a Si vacancy with added 2 H near the interface of SiO2 on the polar faces of 4H-SiC, 0.7 Å into the 4H-SiC from interface 1, the Si face, (0001), of 4H-SiC against SiO2 by r2SCAN (remark: one site in one model; the defect moves or rebonds away from this site; includes a wider rearrangement of the stack; the passivant doesn't stay bonded at the defect; its depth differs with its charge; not checked against measurements) => passivation energy gain relative to 2 free H atoms (positive = bound), for charge +2 both with and without the added atoms 2.94 eV